Simulation summary

Task: estimate the DFT (LDA) result for Be3MgO4 [Pm].
Answer: Debye temperature ΘD from the average sound velocity 908.7 K

In the lab, InN (P63mc) shows a Debye temperature of 674 K (300 K).
Task: estimate the PET-OMAD-S (machine-learned potential) result for B1 InN.
Answer: Debye temperature ΘD from the average sound velocity 487.1 K

Q: What does GFN1-xTB (tight binding) give for Al3PAs2 [Imm2]?
A: The Debye temperature ΘD from the average sound velocity is 367.6 K.

Task: estimate the DFT-PBEsol result for HfAl [P4/mmm].
Answer: Debye temperature ΘD from the average sound velocity 332.6 K

Task: estimate the SevenNet-0 (machine-learned potential) result for SnGe3Si2N8 [Pm].
Answer: Debye temperature ΘD from the average sound velocity 529.6 K

Task: estimate the PET-OMAD-S (machine-learned potential) result for Ga7BN8 [Pm].
Answer: Debye temperature ΘD from the average sound velocity 656.9 K

Q: What does SevenNet-0+D3(BJ) (machine-learned potential) give for Al4As3Sb [Cm]?
A: The Debye temperature ΘD from the average sound velocity is 304.1 K.

As measured, unstrained GaAs (F-43m) has a Debye temperature of 344 K (0 K).
Q: What does DFT-PBE give for GaAs [Pa-3] (in the InAs lattice)?
A: The Debye temperature ΘD from the average sound velocity is 253.3 K.

Task: estimate the DFT (LDA) result for VZn2Al [P4/mmm].
Answer: Debye temperature ΘD from the average sound velocity 526.6 K

Q: What does DFT-PBEsol give for CsTlI3 [Pm-3m]?
A: The Debye temperature ΘD from the average sound velocity is 108.8 K.

Task: estimate the DFT-PBE result for Sc2InGaO6 [P-3m1].
Answer: Debye temperature ΘD from the average sound velocity 418.5 K

Task: estimate the DFT-PBEsol result for Mg2Zn3S4Se [R3m].
Answer: Debye temperature ΘD from the average sound velocity 318.0 K